HSE06-D3(BJ)//r²SCAN+rVV10 with a ωB97M-V cluster correction run on hydrogen-terminated germanium (111) with one Ge-H bond per top-layer atom, etch step (*Ge)GeF3 + HF(g) + H2O(g) → *GeH + GeF4(g) + H2O(g) (HF breaking the last Ge-Ge back bond, with H2O as the proton's relay; once the site has reacted with 2 HF), in-plane cell area of 1.25 nm² (remark: r2SCAN+rVV10 missed its lab check on barriers; a barrierless path may exist; a better way to the gas may need less; a lower path may exist; other bonds change too; the product probably lies well above its usual form) finished: overall barrier (largest rise from any state to a later one, desorption included) = 2.33 eV